Calculated properties

According to r2SCAN, Hf3NiRhAuAl3 [P-6, hexagonal] has an occupation n_5d per Au atom of 9.4, an occupied Au 5d band center relative to the Fermi level of -5.93 eV, an occupation n_3p per Al atom of 2.5 and an occupied Al 3p band center relative to the Fermi level of -3.35 eV.
At the r²SCAN+U+rVV10 level, FeH10C8O12 [P-1, triclinic] shows a single-crystal elastic constant C44 of 24.9 GPa, a single-crystal elastic constant C55 of 21.3 GPa, a single-crystal elastic constant C66 of 35.2 GPa, a single-crystal elastic constant C14 of 0.9 GPa, a single-crystal elastic constant C15 of 7.4 GPa and a single-crystal elastic constant C16 of -34.2 GPa.